formula	space group	case	functional	remark	result
Os3IrAlSi3	R3	NSP calculation	r2SCAN+rVV10	-	density 13.47 g/cm³; cohesive energy 6.90 eV/atom
Na2Ac2V3O10	I4mm	-	r2SCAN+U	the magnetic order is undecided	largest atomic moment 1.02 μB; magnetisation 0.00 T; size of the spin polarisation at Fermi level 0.0 %; lead of parallel spins over the best other order -8 meV per magnetic atom